Computed values

Compound  Space group  Method  Result
Ba2Co2As2N  P-1  r2SCAN meta-GGA  field gradient Vzz (N) -1.33 ×10²¹ V/m²; field gradient's asymmetry (N) 0.20; quadrupole coupling size (N) 0.657 MHz; highest NQR line (N) 0.526 MHz
Sc$_{4}$RhZn$_{2}$Al  R$\bar{3}$m, no. 166  r2SCAN meta-GGA  field gradient Vzz (Rh) 2.76 ×10²¹ V/m²; field gradient's asymmetry (Rh) 0.00; field gradient Vzz (Zn) 0.72 ×10²¹ V/m²; field gradient's asymmetry (Zn) 0.00; quadrupole coupling size (Zn) 2.13 MHz; highest NQR line (Zn) 0.638 MHz